r²SCAN with HSE06 band edges predicts that an oxygen interstitial ($\mathrm{O_{i}}$) in MgGa$_{4}$O$_{7}$ (C2/c) (at the allowed chemical potentials that minimize its formation energy) has a ΔH$_{f}$ (E$_{F}$ = E$_{VBM}$ + E$_{g}$/2) of 2.97 eV.
r²SCAN with HSE06 band edges predicts that a substitutional potassium impurity at the barium site ($\mathrm{K_{Ba}}$) in BaCu$_{6}$Ge$_{2}$S$_{8}$ (Pbcm) (at the allowed chemical potentials that minimize its formation energy) has a ΔH$_{f}$ (E$_{F}$ = E$_{VBM}$ + E$_{g}$/2) of -0.22 eV.